Calculated properties

Compound, Symmetry, Method, Remark, Electronic density of states near the Fermi level (within about 0.2 eV) [states/eV per atom]
Nb₅S₂, I4/mmm, rev-vdW-DF2, doubtful, 0.677